Ga5As2Sb3 (R-3m) | MACE-MPA-0 (machine-learned potential) | E_f -0.01 eV atom⁻¹